DFT results

r²SCAN+U run on orthorhombic Sr3NiO4 in Pmmm finished: formation enthalpy = -2.56 eV atom⁻¹
r²SCAN run on tetragonal CaNiN2 in P4/mmm finished: formation enthalpy = -0.35 eV atom⁻¹
r²SCAN run on monoclinic CaAl2F8 in C2/m finished: cell volume per atom = 12.3 Å³/atom
r²SCAN run on tetragonal VMoC in P4/nmm finished: total magnetic moment per atom = 0.00 Bohr magnetons per atom